tetragonal PrSCl in P4/nmm, +3.6% shear strain between [110] and [001]
functional: PBEsol
mean distance to the closest neighbouring atom: 2.802 Å
shortest bond length from Cl to its first coordination sphere: 2.868 Å
largest Cl–ligand distance in the first coordination shell: 2.952 Å

tetragonal TaRhCoZn in I-4m2
functional: BEEF-vdW
E$_{form}$: -0.35 eV atom⁻¹

H-type La2Si2O7 in P-1, -1.5% uniaxial strain along [010]
functional: PBEsol
strain energy: 1.385 meV per atom
uniaxial tensile stress (negative in compression): -2.324 GPa

wolframite-type ScTaO$_{4}$
functional: HSE06
calculated direct band gap: 5.779 eV